rutile-type CaBr2
functional: GW (G0W0@PBE)
theoretical energy gap: 6.62 eV

B5P3As2 (R3m), +3% uniaxial deformation along [0001]
functional: HSE06 hybrid DFT
theoretical energy gap: 1.63 eV

Ge3HfO8 (P2/m)
functional: DFT (PBEsol)
theoretical energy gap: 1.52 eV

Na2MnCl4 (Pbam), in the ferromagnetic phase
functional: PBE0
theoretical energy gap: 5.76 eV